Simulation summary

According to r2SCAN, AlMo6Si in Pm-3, cubic has an average volume per atom of 14.8 Å^3/atom.

According to r2SCAN, PdMgCaGe2 in I-4m2, tetragonal has a real dielectric function ε1(633 nm) of 1.6 and an Im(ε) at 633 nm of 16.

According to r2SCAN, Ga4Au6La in P-6m2, hexagonal has a C11 of 159 GPa, a C12 of 107 GPa, a C13 of 85.9 GPa, a C33 of 155 GPa and a C44 of 27.4 GPa.

At the r2SCAN level, ScSrCsF6 in Imma, orthorhombic shows a density-of-states mass of conduction electrons of 2.5 m_e, a CB effective density of states at 300 K of 1e+20 cm⁻³, a spacing of the two lowest CBs of 0.00 eV, a mh* of 7.5 m_e, a hole density-of-states effective mass of 14 m_e and an effective density of states in the valence band at 300 K of 1.3e+21 cm⁻³.

At the r2SCAN level, Al2ZnIr2NiTi3 in Amm2, orthorhombic shows a L* (CIELAB colour) of 79, a color coordinate a* of 1, a CIE 1976 b* coordinate of 2 and a CIELAB chroma C* of 2.

According to HSE06, TlMn2OsO8 in Cmmm has a calculated E_gap of 0.00 eV.

At the r2SCAN level, InIrMg in Pmmm, orthorhombic shows an average volume per atom of 20.4 Å^3/atom.

According to r²SCAN+U, KCoTc2O8 in P-3 has a net magnetization of 0.12 T and a P(EF) of -100 %.

At the r2SCAN level, IrInBa4O8 in Cmmm, orthorhombic shows a Ba 5p orbital occupancy per atom of 5.9, an occupied Ba 5p band centre relative to the VBM of -12.02 eV, an In 5s orbital occupancy per atom of 0.5, an occupied In 5s band centre relative to the VBM of -6.15 eV, an In 5p orbital occupancy per atom of 0.7 and an occupied In 5p band centre relative to the VBM of -4.33 eV.

According to r2SCAN, La7Sn in Fm-3m has a reflectance dip wavelength of 630 nm and a reflectivity at the dip of 67 %.

At the r²SCAN+rVV10 level, Bi2Te in P-3m1, trigonal shows an E_f of -0.15 eV/atom.

At the r²SCAN+U level, Ta2NiZn2O8 in C2/c, monoclinic shows a C44 of 77.0 GPa, a C55 of 52.3 GPa, a C66 of 33.5 GPa, a C15 of -2.1 GPa, a C25 of 1.8 GPa and a C35 of -1.0 GPa.

According to r²SCAN+rVV10, C12H14Br2N2O4Zn in P-1, triclinic has an E_f of -0.25 eV/atom.

At the r2SCAN level, RuMn3Ti4 in P4/mmm, tetragonal shows an E_f of -0.31 eV/atom.

At the r²SCAN+rVV10 level, C12H12O4 in P2_1, monoclinic shows a minimum H–O interatomic distance of 0.98 angstrom, a minimum C–H interatomic distance of 1.08 angstrom, a minimum C–O interatomic distance of 1.23 angstrom and a nearest-neighbour C–C distance of 1.36 angstrom.

According to r2SCAN, Os2GdB2 in Fddd, orthorhombic has a magnetic moment at the Gd site of 7.00 μB and a magnetic moment at the Os site of -0.05 μB.